Compound & Space group & Case & Method & Remark & Result \\
\hline
C14H14N4O6 & P-1 & - & r2SCAN+D3(BJ) & - & electron band mass 4.32 m_0 \\
Nb2Ru7Co3 & Pm, No. 6 & - & PBEsol+DMFT & - & largest paramagnetic-state d-shell local moment at long times 0.444 Bohr magnetons; max. d-shell μ_inst 1.726 Bohr magnetons; ratio of the quasiparticle effective mass to the band mass 1.357 \\
AgPtAu6 & I4/mmm & +0.75% biaxial strain in the (110) plane & r²SCAN & doubtful & average DOS within approximately ±0.2 eV of the Fermi level 0.288 states/eV per atom; strain energy per atom 0.777 meV per atom \\
ordered HgSnAs0.5Sb1.5 & Amm2, No. 38 & - & HSE & - & calculated VBM–CBM gap 0.00 eV \\
Y6IrS12 & R-3 & - & r²SCAN & - & formation energy -1.81 eV/atom \\
ordered W0.5Mo0.5Se0.75Te1.25 & P3m1, No. 156 & -1.5% biaxial strain parallel to (0001) & rev-vdW-DF2 & - & electron band mass 0.47 m_0 \\
Be4Hg3S6Se & R3m, No. 160 & - & r²SCAN & - & calculated E_g (direct) 0.631 eV \\
CoIrNi2Si4 & Pmm2, No. 25 & - & PET-OMat-S (machine-learned potential) & - & bulk elastic modulus 194 GPa \\
SrTiN2O8 & C2/c, No. 15 & - & CHGNet 0.3.0+D3(BJ) (machine-learned potential) & - & atomic volume 11.5 Å^3/atom \\
SrSn3Ti4O12 & Amm2, No. 38 & - & SG4 & doubtful & directionally averaged hole effective mass (harmonic mean) 0.825 m_0 \\
HfO2 (hafnium(IV) oxide) & Pbcn, No. 60 & +0.75% [001] uniaxial strain & HSE & doubtful: two programs disagree under PBEsol & directionally averaged hole effective mass (harmonic mean) 3.098 m_0 \\
Mn3Pd4In & I4/mmm, No. 139 & - & PET-OMat-S (machine-learned potential) & not the ground state; without LO-TO splitting & highest optical phonon frequency at Γ 221 1/cm \\